Simulation summary

Y at the Σ13 (320)[001] symmetric tilt grain boundary in fcc Cu, solute on the most highly compressed Cu site, 0.69 nm² of boundary per solute atom by r²SCAN (remark: this method missed its lab check) → segregation energy from a substitutional site in bulk Cu (negative if bound) -0.34 eV